{"formula": "tantalum in place of an ruthenium atom in amorphous Ru72B28", "case": "site average", "xc": "RPBE on r2SCAN geometries", "remark": "the same calculation in r2SCAN missed its lab check; a learned potential made the glass; some hops differ from the host atom's; only 2 sites gave a value; sites were chosen for an easy hop of the host's atom", "activation energy of the vacancy hop relative to Ru's own (barrier difference less binding) [eV]": -0.42}
{"formula": "titanium in place of an ruthenium atom in amorphous Ru50Ti50", "case": "site average", "xc": "RPBE on r2SCAN geometries", "remark": "the same calculation in r2SCAN missed its lab check; a learned potential made the glass; only 2 sites gave a value; sites were chosen for an easy hop of the host's atom", "activation energy of the vacancy hop relative to Ru's own (barrier difference less binding) [eV]": 0.23}
{"formula": "Pd on Ru's site in amorphous Ru50Ti50", "case": "mean over sites", "xc": "r2SCAN meta-GGA", "remark": "this method missed its lab check; a learned potential made the glass; sites were chosen for an easy hop of the host's atom", "activation energy of the vacancy hop relative to Ru's own (barrier difference less binding) [eV]": -0.35}